First-principles data

Within HSE, the (010) surface of CdZn3S3Te (Cm) (7.9 Å film) is found to have an electron affinity of 3.33 eV. Within GGA-PBEsol, a Sb atom occupying a Se lattice site in BeCu2SiSe4 (I-42m) (site fraction 1/16) is found to have a calculated gap between filled and empty levels of 0.000 eV. Within BLYP, CaNi4Sb2 (P42/mnm) is found to have a density of states within about 0.4 eV of the Fermi level of 0.895 states/eV per atom. Ca5MgTeS5 (Cm) was studied in SG4 (remark: doubtful: it includes the strain energy of another functional's geometry), where its formation energy equals -1.84 eV/atom. A Ta atom occupying a Mo lattice site in W3MoSe4Te4 (P-6m2) (site fraction 1/4) was studied in HSE (remark: doubtful: it includes the strain energy of another functional's geometry), where its substitution energy equals -0.74 eV. An Ir atom occupying an Ag lattice site in L12 Pt3Ag (site fraction 1/8) was studied in r²SCAN, where its lattice constant a equals 3.961 Å, its mean distance from the doped site to its 12 nearest neighbours equals 2.766 Å and its change in volume per atom equals -0.474 %. V2Pt (I4/mmm) was studied in GGA-PBEsol, where its density of states within about 0.2 eV of the Fermi level equals 1.179 states/eV per atom and its mean Fermi velocity equals 2.872 10⁵ m/s. Within TM, Sc2Zn(100) surface (I4/mmm) (9.8 Å thick film) is found to have a work function of 3.39 eV. Within HSE, Pd8AuSn2(100) surface (C2/m) (13.3 Å thick film) is found to have a calculated band gap of 0.00 eV. Within HSE, the (11-20) surface of MgCu2Se2 (R-3m) (15.7 Å film) is found to have an ionization energy of 5.50 eV. HfTa2MoC4 (C2/m) was studied in rMS-RPBEl, where its calculated band gap equals 0.00 eV. WP2 (Cmc21) was studied in r²SCAN, where its density of states within about 0.4 eV of the Fermi level equals 0.168 states/eV per atom. Within r²SCAN, TiCoSi(010) surface (P21/m) (7.3 Å thick film) is found to have a work function of 4.55 eV. The (110) surface of Nb2Mo3 (P4/mmm) (6.7 Å film) was studied in r²SCAN, where its mean distance to the nearest neighbour equals 2.709 Å, its distance between the film's outermost nuclei equals 4.496 Å and its shortest distance between two atoms equals 2.616 Å. Within MACE-MPA-0 (machine-learned potential), PbSnSSe (R3m) (remark: without LO-TO splitting) is found to have a highest zone-center phonon frequency of 228 cm-1. Within TASK, a neutral native Te interstitial in HfZr3Se6Te2 (P3m1) (supercell of 36 atoms) is found to have a density of states within about 0.4 eV of the Fermi level of 0.225 states/eV per atom.